DFT results

At the EAM (force field) level, Co4PdNi in P-6m2 shows a Hill shear modulus of 57.71 GPa, a VRH-averaged elastic modulus E of 155.9 GPa, a single-crystal elastic constant C11 of 258.5 GPa, a single-crystal elastic constant C12 of 153.9 GPa, a single-crystal elastic constant C13 of 115.7 GPa and a single-crystal elastic constant C33 of 282.8 GPa.